formula  functional  remark  activation barrier from the separately adsorbed reactants [eV]
ALD surface step H2O* + Cl* → HCl* + OH* on the Ni-terminated δ-Ni2Si(100) slab (b < a < c convention)  RPBE//rev-vdW-DF2  a lower minimum lies just before the saddle; the top lies below the separated reactants or products  0.81